First-principles data

Q: What does mBEEF give for Sc6CoNiIn4 (I4/mmm) (remark: doubtful: it includes the strain energy of another functional's geometry)?
A: The ΔH_mix relative to Sc3CoIn2 (P4/mmm) and Sc3NiIn2 (P4/mmm) is 6.642 meV atom⁻¹.